{"compound": "ZnInNO(010) slab", "space_group": "No. 26", "system": "d_slab = 11.6 Å", "method": "HSE", "EA [eV]": 4.97}
{"compound": "BiSb2GaTe6", "space_group": "No. 8", "system": "2D slab, 2-layer slab", "method": "HSE03", "EA [eV]": 4.31}